{"formula": "rhombohedral NiClI", "sg": "R3m", "xc": "revPBE", "maximum local spin moment [Bohr magnetons]": 1.353}